First-principles data

With HSE06 on r²SCAN geometries, we obtain for an In atom (neighbours O at 2.13, 2.19, 2.20 and 2.37 Å; nearest metal Ga at 3.13 Å; 2.01 Å from the defect) with the most spin in its sphere at an O vacancy (charge +1; the missing O was bonded to 2 In and 1 Ga; nearest metals In at 2.0 Å, Ga at 3.1 Å, In at 3.1 Å, Ga at 3.2 Å and Ga at 3.2 Å) in amorphous In-Ga oxide (In:Ga = 1:1) (remark: not checked against measurements; a learned potential made the glass; this method's Ga and In couplings were 30 to 70% too small in two measured radicals; the isotropic part lacks core polarization; this form is never the stable one in HSE06) an A_iso(¹¹⁵In) of 7983 MHz, a ¹¹⁵In A-tensor principal value (smallest by absolute value) of 7882 MHz, a ¹¹⁵In A-tensor principal value (middle by absolute value) of 7892 MHz and an A_max(¹¹⁵In) (hyperfine principal value of largest magnitude) of 8174 MHz. With r2SCAN, we obtain for an In atom (with a share of the trapped electrons; neighbours O at 2.15, 2.15, 2.15 and 2.47 Å; nearest metal In at 2.75 Å; 2.03 Å from the defect) at an O vacancy (charge 0; the missing O was bonded to 2 In and 1 Ga; nearest metals In at 1.5 Å, In at 2.0 Å, Ga at 2.9 Å, Ga at 3.2 Å and In at 3.2 Å) in amorphous InGaZnO4 of low density (5.53 g/cm³) (remark: such values missed their lab check, which had only other elements; a learned potential made the glass) a ¹¹⁵In nuclear quadrupole coupling constant (C_Q) of -281 MHz and a η (EFG) of 0.65. Calculations on Co substituting for Mo at the (112)[1-10] symmetric tilt grain boundary in C11b MoSi2 (most stable site, one solute atom per 0.82 nm²) with r2SCAN yield a shortest Co–Si interatomic distance involving the solute of 2.34 Å, a shortest Co–Mo interatomic distance involving the solute of 2.97 Å, a Q_Bader(Co solute) of -0.32 e, a m_Hirshfeld of the Co solute of 0.00 Bohr magnetons and a Voronoi cell volume of the Co solute of 13.0 Å^3. Calculations on an O atom (bonded to 1 In, 1 Ga and 1 Zn; 2.94 Å from the defect) at interstitial H (charge -1; as a hydroxyl; nearest metals Ga at 2.5 Å, Zn at 2.8 Å, In at 2.9 Å, Ga at 3.0 Å and Zn at 3.3 Å) in In-Ga-Zn oxide (amorphous, 1:1:2 metal atomic ratio) with r2SCAN (remark: not checked against measurements; a learned potential made the glass; metals trap two of the electrons, and in HSE06 such forms are almost never as stable as charge +1; includes a lasting rearrangement of the glass; without the cell's charged background, about 0.2 eV higher per unit of positive charge; with the core hole its sign may differ) yield an initial-state ΔBE(O 1s) vs. the O mean in the defect-free film of -0.36 eV and a defect-induced initial-state shift in the O 1s binding energy of the same atom of -0.10 eV.